DFT results

MgZnGe2As4 [#7] was studied in r²SCAN+rVV10, where its average volume per atom equals 23.4 Å^3/atom.
Within r²SCAN+rVV10, La3RuON4 [#140] is found to have an average volume per atom of 15.0 Å^3/atom.
Within DFT-r2SCAN, YGe3 [#63] is found to have an average volume per atom of 20.7 Å^3/atom.
Within DFT-r2SCAN, GeSiAs2 [#10] is found to have an average volume per atom of 31.8 Å^3/atom.
Within DFT-r2SCAN, double perovskite LiSr2ReO6 [#87] is found to have an average volume per atom of 12.2 Å^3/atom.
Sr2BiBr [#166] was studied in r²SCAN+rVV10, where its average volume per atom equals 37.0 Å^3/atom.
Pb4La4Ti7O24 [#139] was studied in r²SCANh, where its average volume per atom equals 12.5 Å^3/atom.
Within DFT-HSE06, KN3H [#1] is found to have an average volume per atom of 17.5 Å^3/atom.
Within DFT-r2SCAN, ScCo4Cd [F-43m] is found to have an average volume per atom of 13.7 Å^3/atom.
Within optB88-vdW, BiInTe [#62] is found to have an average volume per atom of 35.6 Å^3/atom.
Within DFT-r2SCAN, ReFeB [#62] is found to have an average volume per atom of 10.3 Å^3/atom.
Ba2In2BrF3 [Cmcm] was studied in DFT-r2SCAN, where its average volume per atom equals 26.3 Å^3/atom.